Computed values

C16H18NO3P [P-1] by r²SCAN+rVV10 → hole mass along the a-axis 7.4 m_0
TlSc(SeO4)2 [C2/m] by r2SCAN → effective mass of holes at 16° to the c-axis 2.5 m_0, hole effective mass along [010] 3.4 m_0, valence-band hole effective mass at an angle of 16° to the reciprocal axis a* 8.6 m_0
CsSrDyCl6 [P312] by r²SCAN+rVV10 → hole eff. mass (ab plane) 14 m_0, hole effective mass along [001] 7.9 m_0
Ba2Cu2SeSF2 [P4mm] by r2SCAN → hole eff. mass (ab plane) 0.77 m_0
Ca2P2Se6 [R-3] by r²SCAN+rVV10 → hole eff. mass (ab plane) 2.5 m_0, hole effective mass along [001] 5.5 m_0
Sr2CdTeO6 [P21/c] by r2SCAN → hole effective mass along [010] 3.4 m_0, mh* (24° from c*) 3.9 m_0, effective mass of holes at an angle of 11° to [10−1] 5.4 m_0
RbAgTe [Pmma] by r²SCAN+rVV10 → hole effective mass along [010] 0.45 m_0, hole effective mass along [001] 1.2 m_0, hole mass along the a-axis 1.2 m_0
gamagarite (Ba2FeV2O8(OH)) by r²SCAN+U → hole effective mass along [010] 9.8 m_0, mh* (7° from a) 17 m_0, mh* (7° from c*) 38 m_0
CH6N6O5 [P-1] by r²SCAN+rVV10 → valence-band hole effective mass at an angle of 14° to the reciprocal axis a* 8.5 m_0, effective mass of holes at an angle of 26° to [11−1] 15 m_0, effective mass of holes at 5° to the c-axis 23 m_0
BaCaGe [Pnma] by r2SCAN → hole effective mass along [010] 0.54 m_0, hole mass along the a-axis 1.1 m_0, hole effective mass along [001] 2.8 m_0
Sm6US12 [R-3] by r²SCAN+rVV10 → hole eff. mass (ab plane) 3.2 m_0, hole effective mass along [001] 6.7 m_0
CrTe2I [C2/m] by r²SCAN+rVV10 → effective mass of holes at an angle of 10° to [10−1] 0.27 m_0, hole effective mass along [010] 0.63 m_0, mh* (21° from c*) 0.65 m_0
CdMnO3 [R-3] by r²SCAN+U → hole eff. mass (ab plane) 3.5 m_0, hole effective mass along [001] 2.9 m_0
K4AgAuP2 [C2/m] by r²SCAN+rVV10 → m*h (∥ [101]) 2.0 m_0, effective mass of holes at an angle of 15° to [10−1] 2.8 m_0, hole effective mass along [010] 7.5 m_0
Na2Mg(H2P2O7)2·4H2O [P21/m] by r²SCAN+rVV10 → hole effective mass along [010] 28 m_0
ordered Ga0.5Al0.5Cl2 [Pnna] by r²SCAN+rVV10 → hole effective mass along [001] 2.2 m_0, hole mass along the a-axis 4.2 m_0, hole effective mass along [010] 12 m_0
RbSbS2 [P-1] by r²SCAN+rVV10 → mh* (16° from c*) 2.6 m_0, hole effective mass at 24° from the b axis 7.1 m_0, mh* (6° from a) 11 m_0
MgPtF6 [R-3] by r2SCAN → hole eff. mass (ab plane) 6.3 m_0, hole effective mass along [001] 4.0 m_0
NaLi2(NH)(NH2) [Pm] by r2SCAN → hole effective mass along [010] 0.80 m_0, hole mass along the a-axis 4.8 m_0
Sr3Tc2O7 [I4/mmm] by r2SCAN → hole eff. mass (ab plane) 1.1 m_0
SrMgCdBr6 [P-31c] by r²SCAN+rVV10 → hole eff. mass (ab plane) 5.8 m_0, hole effective mass along [001] 4.2 m_0
C30H40N2O2S4 [P-1] by r²SCAN+rVV10 → hole effective mass at 2° from the b axis 2.5 m_0, valence-band hole effective mass at an angle of 19° to the reciprocal axis a* 40 m_0
MnFeTe2 [P-4m2] by r²SCAN+rVV10 → hole eff. mass (ab plane) 2.2 m_0, hole effective mass along [001] 8.3 m_0
FrBrCl [I4/mmm] by r²SCAN+rVV10 → hole eff. mass (ab plane) 14 m_0, hole effective mass along [001] 0.61 m_0
NaSrBiSe3 [P21/m] by r²SCAN+rVV10 → hole effective mass along [010] 1.2 m_0, m*h (∥ [10−1]) 1.3 m_0, effective mass of holes at an angle of 19° to [101] 3.8 m_0
C7H8O2S2 [P21/c] by r²SCAN+rVV10 → hole effective mass along [010] 1.3 m_0, hole mass along the a-axis 1.5 m_0, mh* (⊥ ab plane) 4.2 m_0
Ca(SCN)2·4H2O [P3221] by r²SCAN+rVV10 → hole eff. mass (ab plane) 35 m_0, hole effective mass along [001] 9.9 m_0
NaSnMoF6 [P-31c] by r²SCAN+U → hole eff. mass (ab plane) 2.0 m_0, hole effective mass along [001] 1.5 m_0
AgAuF4 [I4/mcm] by r2SCAN → hole eff. mass (ab plane) 3.8 m_0, hole effective mass along [001] 5.3 m_0
BaRuO4Br [C2/m] by r2SCAN → hole effective mass along [001] 1.2 m_0, hole effective mass along [010] 47 m_0
CrP2O7 [P21/c] by r²SCAN+U → hole effective mass along [010] 3.3 m_0, mh* (6° from a) 3.5 m_0, mh* (6° from c*) 6.6 m_0
CuAlP2S6 [R3] by r²SCAN+rVV10 → hole eff. mass (ab plane) 0.87 m_0, hole effective mass along [001] 42 m_0